Simulation summary

2×1 reconstruction of the Si0.5Ge0.5 (100) surface terminated with one hydrogen per dimerized atom, inhibitor layer of (dimethylamino)trimethylsilane (bound by SiMe3(NMe2) + H* → SiC3H9* + C2H7N), 1.22 nm² cell by optB88-vdW//r2SCAN+rVV10 (remark: r2SCAN+rVV10 missed its lab check on layers' densities and losses; this layer may not form) => mean reaction energy of the molecules added between 0 and 0.8 per nm² -0.20 eV, mean reaction energy of the molecules added between 0.8 and 1.6 per nm² -0.23 eV, mean reaction energy of the molecules added between 1.6 and 2.4 per nm² 0.22 eV, mean reaction energy of the molecules added between 2.4 and 3.3 per nm² 0.38 eV
bare Rh(111) versus amorphous SiO2 with 4.1 OH per nm², initial uptake of MoCl5 with no inhibitor, precursor at 10 Pa by transition-state theory on rev-vdW-DF2//r2SCAN+rVV10 (no better than guessing on published processes) (remark: this method missed its lab check on sticking probabilities; first steps on ideal surfaces, not a film's selectivity; one patch of a glass that a learned potential made; the slab has a lower form; this approach missed its lab check on selectivity; uptake on Rh(111) may be too high; uptake on SiO2 may be too low) => log10(R_Rh(111)/R_SiO2) for uptake at 250 °C 2.0, log10(R_Rh(111)/R_SiO2) for uptake at 400 °C 2.5, log10(R_Rh(111)/R_SiO2) for uptake at 550 °C 2.8
wurtzite Al0.75Sc0.25N doped with Zr (18.8% of cation sites), charge-compensated by cation vacancies (6.25% of cation sites), stress-free, one quasi-random Al24Sc12Zr9N48 cell, single domain by LDA (remark: the same calculation in r2SCAN+rVV10 missed its lab check) => d33 63.9 pm/V, d31 -22.5 pm/V, d15 -0.7 pm/V, effective piezoelectric coefficient d33,f of a clamped film along c 24.93 pm/V
amorphous indium gallium zinc oxide with an atomic ratio of In:Ga:Zn = 1:3:2, O atom (neighbours Ga at 1.81 Å (which has 4 O), Ga at 1.81 Å (3 O), Zn at 1.97 Å (4 O); 3.06 Å from the defect) at an O vacancy holding one H (charge 0; as H on metal; the missing O was bonded to 2 Ga and 1 Zn; nearest metals Ga at 1.8 Å, Ga at 1.9 Å, Zn at 2.6 Å, Ga at 3.5 Å and Zn at 3.6 Å) by r2SCAN (remark: a learned potential made the glass; this form is never the stable one in HSE06) => local s spin magnetization inside the PAW sphere 0.008 electrons, np↑ − np↓ within the atomic PAW sphere 0.062 electrons
the reaction MoO2Br2* + B* → MoO2Br* + BBr* on Mo(321) by optB88-vdW//rev-vdW-DF2 (remark: this method puts whole depositions too far uphill) => reaction energy E_rxn, non-interacting separate adsorbates 0.40 eV
H on Se's site in free-standing monolayer GaSe by dielectric-dependent range-separated hybrid r2SCAN => upper end of the range of stable charges 1 e, minimum stable defect charge q_min -1 e
CuAl [C2/m], antisite disorder, long-range order parameter 0.00, where 1 is ordered and 0 random by PBEsol (remark: the lattice partly rebuilt itself on relaxing; a cell changed shape, which a film might not allow; not fully relaxed) => shortest Al–Al distance 2.55 angstrom, closest Al···Cu contact 2.34 angstrom, shortest Cu–Cu distance 2.39 angstrom
atomic S adsorbed on β-Si3N4(0001) with 6.0 NH2 and 6.0 NH per nm², coverage 0.67 per nm² by r2SCAN+rVV10 (remark: at best metastable, as a reacted form is lower in r2SCAN+rVV10) => length of the shortest adsorbate-to-surface S-N bond 1.82 angstrom, smallest H-acceptor separation among surface-donated N-H···S hydrogen bonds 2.63 angstrom
the gas-phase dissociation Fe(OH)(Me-amd) → Fe(OH) + Me-amd, Me-amd: N,N'-dimethylacetamidinato by PBE0-D3(BJ)//ωB97X-D3(BJ) (remark: not checked against measurements; a ground state's spin is unsure) => dissociation energy at 0 K 3.94 eV
[YF4(H2O)3]⁻ = [YF4(OH)(H2O)2]²⁻ + H⁺ (aqueous) by LC-ωPBE-D3(BJ)/SMD//B3LYP-D4 with no outer waters and a literature proton hydration energy (remark: the same calculation in ωB97M-V/SMD missed its lab check; the method's mean absolute error on like measurements is 4.1 log units) => dissociation constant (pKa, 25 °C) 17.2
crystalline AsI3, molecular crystal, space group R-3, 2 formula units per primitive cell by rev-vdW-DF2 (remark: this method missed its lab check on differences between like compounds; the crystal's bond lengths may be wrong, to judge by measurements) => change in zero-point vibrational energy (ZPVE) upon sublimation -1.0 kJ mol⁻¹
a-InGaZnO4 (cooling rate 3 K/ps), nearest metal to an H on metal at an O vacancy holding one H (charge -1; with two electrons trapped on metals) by r2SCAN ΔSCF (remark: not checked against measurements; a learned potential made the glass; some sites may ionize in a larger cell; most sites are probably less stable than at charge +1) => dispersion (1 s.d.) of zinc 2p core-level shifts among the 7 such sites occupied by zinc 0.25 eV
cubic Dy2O3, Zr substitutional on Dy (ZrDy), on the 8a site with 6 O neighbours at a mean 2.28 Å, with the pure elements as reservoirs by r2SCAN with HSE06 band edges (remark: the guest's 4f shell is frozen; not checked against measurements) => defect formation energy with EF halfway between the VBM and CBM -0.80 eV, stable charge state q at midgap EF 1 e
polar orthorhombic (Pca21) Hf0.5Zr0.5O2 with Ba on 6.25% of the cation sites and compensating vacancies on 3.12% of the O sites, stress-free, one quasi-random Hf15Zr15Ba2O62 cell, single domain, axis 1 the long one and 3 along the polarization as counted from fluorite by HSE06 (remark: not checked against measurements) => d33 -2.0 pm/V, d31 -3.9 pm/V, d32 -4.5 pm/V, d15 -7.9 pm/V, d24 4.1 pm/V, effective piezoelectric coefficient d33,f of a clamped film along c -4.27 pm/V
perovskite SrTiO3, (111) film at +1% biaxial strain, space group Cc, pseudocubic axes a ≤ b ≤ c, single domain at 0 K and fixed strain by r2SCAN+rVV10 with PBEsol's Born charges and ε∞ (remark: this method missed its lab check; a very soft mode makes the permittivity uncertain normal to the film; functionals disagree over twofold along one direction; functionals disagree on how polar it is; the cell is polar, so this may be a frozen ferroelectric's response; omits the quantum motion that keeps real SrTiO3 non-polar) => smallest eigenvalue of the static dielectric tensor 122, intermediate principal static relative permittivity 210, highest principal value of the static permittivity tensor 510
SiH2(NHtBu)2 adsorbed on fluorinated monoclinic ZrO2(-111), with 18.0 F per nm², coverage 0.75 per nm², intact by ωB97M-V//r2SCAN+rVV10 (remark: not checked against measurements; the surface is metastable, as it has a lower form; a bond of the surface opens) => adsorbate binding energy Eb (more negative = stronger binding) -1.13 eV
hydroxylated monoclinic HfO2(001), with 7.6 bridging OH per nm², band of the bend of OH bonded to two Hf (the 2nd highest in wavenumber of 3 such; 4 modes per cell) at the reacting site before the step O-H* + HfCl4 → O-HfCl3* + HCl, 1.1 nm² cell by PBEsol (remark: not checked against measurements; rough, from few k-points) => IR intensity per cell summed over both in-plane directions 1400 km/mol
Mo(NH2)⁻ formation through loss of neutral NH2 in DEA to gaseous Mo(NH2)2 by PBE0-D3(BJ)//ωB97X-D3(BJ) (remark: not checked against measurements) => thermochemical threshold Eth(0 K) 3.13 eV
gas-phase reaction e + AlH2Br → AlHBr + H⁺ + 2e by CCSD(T)//ωB97X-D3(BJ) (remark: not checked against measurements) => thermochemical threshold Eth(0 K) 17.15 eV
acidic Si–O hydrolysis (cluster: Si(OSiH3)2(OH)-OSiH3, model for: SiO2, etchant: aq. H3O⁺), 3 further explicit waters, etchant at 1 mol/L, associative path by PBE0-D3(BJ)/SMD//B3LYP-D4 (remark: this method missed its lab check; the change with temperature is unreliable; probably too high, as the hydronium must stay beside the bond) => common logarithm of the transition-state theory (TST) rate per bond per second in 1 molar etchant at 80 °C -2.3, common logarithm of the transition-state theory (TST) rate per bond per second in 1 molar etchant at 160 °C -1.4
free pair of neutral vanadium and technetium atoms, lowest electronic state found, relative to the separate atoms by scalar-relativistic r2SCAN (remark: not checked against measurements) => E_int at R = 0.25 Å 10157.2 eV, E_int at R = 0.3 Å 6733.8 eV, E_int at R = 0.35 Å 4493.3 eV, E_int at R = 0.4 Å 3126.9 eV, E_int at R = 0.45 Å 2246.5 eV, E_int at R = 0.5 Å 1648.3 eV
amorphous In-Ga-Zn oxide (In:Ga:Zn = 2:1:3), O atom (bonded to 1 In, 1 Ga and 1 Zn; 3.20 Å from the defect) at interstitial H (charge +1; as a hydroxyl; nearest metals Zn at 2.3 Å, Zn at 2.4 Å, Ga at 2.5 Å, In at 2.9 Å and In at 2.9 Å) by LAK on r2SCAN geometries (remark: such values missed their lab check; a learned potential made the glass) => nuclear quadrupole coupling constant C_Q of ¹⁷O 5.35 MHz
amorphous indium gallium zinc oxide with an atomic ratio of In:Ga:Zn = 1:2:1, O atom (bonded to 2 In and 2 Ga; 2.37 Å from the defect) at an O vacancy holding two H (charge +2; as one H on metal and a hydroxyl; the missing O was bonded to 2 In, 1 Ga and 1 Zn; nearest metals Zn at 2.0 Å, Ga at 2.1 Å, In at 2.5 Å, In at 2.9 Å and Ga at 3.2 Å) by LAK on r2SCAN geometries (remark: such values missed their lab check; a learned potential made the glass) => nuclear quadrupole coupling constant C_Q of ¹⁷O -3.29 MHz
Si, substitutional Cr (CrSi), charge 0, spin 1, about Td symmetry, nucleus: Si with 4 Si at 2.35 to 2.36 Å, 5.95 Å from the atom with the most spin, mean of 12 alike by PBEsol on HSE06 geometries (remark: may be spin-contaminated; the isotropic part lacks core polarization) => ²⁹Si isotropic hyperfine coupling constant 1.99 MHz, ²⁹Si dipolar hyperfine coupling T (A∥ = a_iso + 2T) 0.53 MHz